[r²SCAN] TiMgRh in I4/mmm, random alloy: alloy formation energy relative to the end members = 94.3 meV per atom, solid-solution interaction parameter W = 0.566 eV per shared site, ρ_calc = 5.98 g/cc, volume in excess of the Vegard's law prediction = 1.2 %
[r²SCAN] GaCuTeS in Cc, no. 9, (110) facet, terminated by Te over Ga, from the bulk band edges: VBM depth below vacuum = 4.91 eV
[DD-RSH-CAM] diyttrium triselenide in Fddd, no. 70, V_Se, on the 16e position, fractional coordinates 0.37, 0.12, 0.12 (remark: further charges may be stable): trap level Et − Ev (2+/+) = 1.81 eV, trap depth Ec − Et (2+/+) = 0.62 eV
[r²SCAN+rVV10 with HSE06 band edges] AlInSb2 in I-42d, no. 122, Sb_In (remark: further charges may be stable): trap level Et − Ev (2+/+) = 0.24 eV, trap depth Ec − Et (2+/+) = 1.08 eV, trap level Et − Ev (+/0) = 0.66 eV, trap depth Ec − Et (+/0) = 0.67 eV
[r²SCAN+rVV10 with HSE06 band edges] BiMgSr2Sb in Cmc2_1, no. 36, Sb_Bi, defect formation energy minimized over growth conditions: E_f(q = 0, EF = E_VBM) = -0.07 eV
[r²SCAN] Ni4Co5 in I4/mmm, no. 139, (100) facet, terminated by Co2Ni over CoNi2: shift of the outer Co atoms toward the vacuum, relative to the slab midplane = -0.13 Å, shift of the outer Ni atoms toward the vacuum, relative to the slab midplane = -0.07 Å
[r²SCAN with HSE06 band edges] Zr2Pt2GaBi in I-42d, Bi vacancy (remark: further charges may be stable): ZPL for capture of a valence-band hole (initial charge state -1) = 0.71 eV, relaxation energy E_rel (hole capture, initial charge -1) = 0.10 eV, ⟨ħω⟩ (h⁺ capture, initial q = -1) = 19 meV, Huang–Rhys factor (lower bound) for hole capture in the -1 charge state = 5.2, crossing-point barrier for nonradiative multiphonon hole capture by the center in charge state -1 = 0.95 eV, luminescence band maximum for radiative capture of a hole by the defect with charge -1 = 0.61 eV
[DD-RSH-CAM] dimagnesium silicate in Cmc2_1, no. 36, H_i: trap level Et − Ev (+/−) = 5.60 eV, trap depth Ec − Et (+/−) = 3.10 eV
[HSE06] NiO4F2 in Pca2_1, no. 29, (110) facet, terminated by O over O and O, from the bulk band edges: CBM depth below vacuum = 5.13 eV
[r²SCAN+rVV10] Sr2As in I4/mmm, no. 139, (001) facet, terminated by Sr over As: average surface stress (fxx + fyy)/2 (positive in tension) = 1.1 N/m
[HSE06] tetragonal tin(II) oxide in P4/nmm, no. 129, interstitial antimony diffusion, q = +1: migration energy for two-dimensional diffusion in the (0 0 1) plane = 0.53 eV
[r²SCAN+rVV10] Sb2AsS2 in C2/m, no. 12, (20-1) facet, terminated by Sb over SbAsS: calculated forbidden gap width at the crystal surface = 0.35 eV
[r²SCAN] RuxCr1−xSi (x = 0.25) in P2_13, no. 198, random-alloy phase: average sphere-integrated spin moment magnitude per Cr atom = 1.66 Bohr magnetons
[r²SCAN] CoFeYB2 in I-4m2, no. 119, (101) facet, terminated by B over Co and, on the other side, terminated by B over Fe: average surface energy = 2.70 J/m2, half the trace of the mean surface stress tensor (tensile positive) = 1.1 N/m
[r²SCAN] Zr2Te in Pnma, no. 62, (101) facet, terminated by Zr over Zr and 2 Te: specific surface energy = 1.30 J/m2
[r²SCAN+rVV10 with HSE06 band edges] In2BaSe4 in Fddd, no. 70, Se_In, 32h site at (0.09, 0.3, 0.25) (remark: further charges may be stable): trap level Et − Ev (0/−) = 1.21 eV, trap depth Ec − Et (0/−) = 1.46 eV, trap level Et − Ev (−/3−) = 2.27 eV, trap depth Ec − Et (−/3−) = 0.40 eV